Simulation summary

We ran optB88-vdW//r2SCAN+rVV10 on the reaction N-H* + HfCp(NMe2)3 → N-Hf(C5H5)(NMe2)2* + HNMe2 (HfCp(NMe2)3 = (cyclopentadienyl)tris(dimethylamido)hafnium) at a full inhibitor layer of acetic acid (bound by AcOH + NH2* → C2H3O2* + NH3; 4.3 per nm²) on a-Si₃N₄ with an areal density of 4.3 per nm² for NH₂ and 4.3 per nm² for NH (supercell area of 1.16 nm²) (remark: not checked against measurements; from a constrained structure, not a true saddle; its edge-sharing tetrahedra may be unusually reactive; one patch of a glass that a learned potential made; the slab has a lower form) and found that its apparent activation energy relative to the separated reactants is 1.00 eV, its E_a from the adsorbed state is 2.14 eV and its ΔE_TS, inhibited minus uninhibited surface, each at its best site is 1.61 eV.
When the reaction O-H* + Ru(tmm)(CO)3 → O-Ru(CO)3(tmm·H)* (Ru(tmm)(CO)3 = tricarbonyl(trimethylenemethane)ruthenium) at a full inhibitor layer of bis(dimethylamino)dimethylsilane (bound by SiMe2(NMe2)2 + H* → SiC4H12N* + C2H7N; 1.8 per nm²) on a-Al₂O₃ slab with 7.2 surface OH per nm² (supercell area of 1.11 nm²) is calculated with optB88-vdW//r2SCAN+rVV10 (remark: not checked against measurements; an unconfirmed saddle; one patch of a glass that a learned potential made; the slab has a lower form), the apparent activation energy relative to the separated reactants is 0.85 eV, the E_a from the adsorbed state is 1.57 eV and the ΔE_TS, inhibited minus uninhibited surface, each at its best site is 0.46 eV.
We ran optB88-vdW//r2SCAN+rVV10 on the reaction Ru(tmm)(CO)3 → C7H5O3Ru* + H* (by C-H scission; Ru(tmm)(CO)3 = tricarbonyl(trimethylenemethane)ruthenium) at a full inhibitor layer of 1,3-dimethylimidazol-2-ylidene (bound by IMe → C5H7N2* + ½ H2; 3.8 per nm²) on clean Ru(0001) surface (supercell area of 1.57 nm²) (remark: not checked against measurements; from a constrained structure, not a true saddle) and found that its apparent activation energy relative to the separated reactants is 3.76 eV, its E_a from the adsorbed state is 4.40 eV and its ΔE_TS, inhibited minus uninhibited surface, each at its best site is 6.48 eV.
We ran optB88-vdW//r2SCAN+rVV10 on the reaction O-H* + Ru(tmm)(CO)3 → O-Ru(CO)3(tmm·H)* (Ru(tmm)(CO)3 = tricarbonyl(trimethylenemethane)ruthenium) at a full inhibitor layer of 1,3-dimethylimidazol-2-ylidene (bound by IMe + H* → C5H9N2*; 0.7 per nm²) on a-SiO₂ slab with 4.1 surface OH per nm² (supercell area of 1.45 nm²) (remark: not checked against measurements; one patch of a glass that a learned potential made; the slab has a lower form) and found that its apparent activation energy relative to the separated reactants is 0.39 eV, its E_a from the adsorbed state is 1.29 eV, its ΔE_TS, inhibited minus uninhibited surface, each at its best site is 0.49 eV and its ΔE, separated reactants → adsorbed products is -0.71 eV.
When the reaction [C2H3O2]* + HfCp(NMe2)3 → NMe2* + [C2H3O2]Hf(C5H5)(NMe2)2* (HfCp(NMe2)3 = (cyclopentadienyl)tris(dimethylamido)hafnium) at a full inhibitor layer of acetic acid (bound by AcOH → C2H3O2* + ½ H2; 7.4 per nm²) on bare W(110) (1.48 nm² cell) is calculated with rev-vdW-DF2//r2SCAN+rVV10 (remark: not checked against measurements; from a constrained structure, not a true saddle), the apparent activation energy relative to the separated reactants is 8.06 eV and the E_a from the adsorbed state is 8.57 eV.
We ran r2SCAN+rVV10 on the reaction [C4H9S]* + WF6 → F* + [C4H9S]WF5 at a full inhibitor layer of butanethiol (bound by BuSH → C4H9S* + ½ H2; 5.6 per nm²), less one molecule per cell, on bare TiN(100) (1.78 nm² cell) (remark: not checked against measurements; an unconfirmed saddle; the reference layer relaxed to a lower form) and found that its apparent activation energy relative to the separated reactants is -0.41 eV and its E_a from the adsorbed state is 0.21 eV.
When the reaction O-H* + Hf(MeCp)2Me(OMe) → O-Hf(MeCp)2(OMe)* + CH4 (Hf(MeCp)2Me(OMe) = methoxo(methyl)bis(methylcyclopentadienyl)hafnium) at a full inhibitor layer of trimethoxy(propyl)silane (bound by Si(nPr)(OMe)3 + H* → SiC5H13O2* + CH4O; 2.5 per nm²), less one molecule per cell, on a-HfO₂ slab with 6.7 surface OH per nm² (supercell area of 1.19 nm²) is calculated with ωB97M-V//r2SCAN+rVV10 (remark: not checked against measurements; a spectator ligand has slipped on or left its metal; one patch of a glass that a learned potential made), the apparent activation energy relative to the separated reactants is 0.94 eV, the E_a from the adsorbed state is 2.21 eV and the ΔE_TS, inhibited minus uninhibited surface, each at its best site is 1.43 eV.
We ran r2SCAN+rVV10 on the reaction MoCl5 → MoCl4* + Cl* at a full inhibitor layer of 3-hexyne (bound by hexyne → C6H9* + ½ H2; 2.7 per nm²), less one molecule per cell, on clean Cu(111) surface (supercell area of 1.48 nm²) (remark: not checked against measurements; an unconfirmed saddle; the inhibitors move aside, over an unknown barrier) and found that its apparent activation energy relative to the separated reactants is -3.52 eV, its E_a from the adsorbed state is 0.21 eV and its ΔE_TS, inhibited minus uninhibited surface, each at its best site is 0.05 eV.
When the reaction MoO2(acac)2 → MoO2(acac)* + acac* (MoO2(acac)2 = bis(acetylacetonato)dioxomolybdenum) on a-TiO₂ slab with 4.1 surface OH per nm² (supercell area of 1.46 nm²) is calculated with rev-vdW-DF2//r2SCAN+rVV10 (remark: r2SCAN+rVV10 missed its lab check on barriers; a higher saddle may lie on the way; an unconfirmed saddle; one patch of a glass that a learned potential made), the apparent activation energy relative to the separated reactants is -0.74 eV.
When the reaction Si(OH)(OtBu)3 → Si(OH)(OtBu)2* + OtBu* (Si(OH)(OtBu)3 = tris(tert-butoxy)(hydroxy)silane) on clean Mo(110) surface (supercell area of 1.12 nm²) is calculated with rev-vdW-DF2//r2SCAN+rVV10 (remark: r2SCAN+rVV10 missed its lab check on barriers; crowded by its periodic images), the apparent activation energy relative to the separated reactants is -1.40 eV.